Computed values

Task: estimate the one-shot HSE06 on r²SCAN+rVV10 orbitals and geometries result for a substrate-free Hf₀.₅Zr₀.₅O₂ film with a thickness of 6 cation layers, cut parallel to the (100) plane of the polar Pca21 crystal (polar axis c, Hf and Zr in alternate planes, 1×2 cell, bare, doped with 1 Sr for Hf and 1 O vacancy per 51 Å² cell, dopants in the second cation layer at the face with the lower vacuum level before doping) (remark: not checked against measurements; includes a lasting rearrangement of the host).
Answer: solution energy E_sol referenced to NaCl-type SrO and monoclinic HfO₂ 0.476 eV per Sr

Q: What does r²SCAN on r²SCAN+rVV10 geometries give for a substrate-free ZrO₂ film with a thickness of 6 cation layers, cut parallel to the (001) plane of the polar Pca21 crystal (polar axis along c, 1×2 supercell (53 Å²) with 2 OH⁻ adsorbed on the positive surface and 2 H⁺ on the negative surface, 1 Sr substituting for Zr and 1 oxygen vacancy, dopants in the outermost cation layer of the positive polar surface) (remark: not checked against measurements)?
A: The solution energy E_sol referenced to NaCl-type SrO and monoclinic ZrO₂ is -1.228 eV per Sr.